Simulation summary

bare amorphous HfO2, reaction Ru(dmbd)(CO)3 → Ru(dmbd)(CO)2* + CO (Ru(dmbd)(CO)3 = tricarbonyl(2,3-dimethylbutadiene)ruthenium), 1.19 nm² cell, gas at 10 Pa by transition-state theory on rev-vdW-DF2//r²SCAN+rVV10 (remark: this method missed its lab check on sticking probabilities; a lower path may exist; one patch of a glass that a learned potential made) => log10 of the net rate per site in s⁻¹ at 150 °C, ignoring competing reactions -7.1, log10 of the net rate per site in s⁻¹ at 250 °C, ignoring competing reactions -6.3, log10 of the net rate per site in s⁻¹ at 350 °C, ignoring competing reactions -5.7, log10 of the net rate per site in s⁻¹ at 450 °C, ignoring competing reactions -5.2